Computed values

When monoclinic HfK2Se3 [#12] is calculated with r²SCAN+rVV10, the theoretical band gap is 2.3 eV.
We ran r²SCAN+rVV10 on tetragonal As2Rb2Zr [#122] and found that its formation energy is -0.8 eV per atom.
When orthorhombic BeBrCl [#65] is calculated with r²SCAN+rVV10, the cell volume per atom is 23 Å³/atom.
When trigonal Cl6Li3Tl [#163] is calculated with r²SCAN+rVV10, the volumetric mass density is 3.45 g/cm^3, the signed distance to the hull of all other phases (positive above) is 20 meV per atom and the crystal binding energy relative to isolated atoms is 3.14 eV per atom.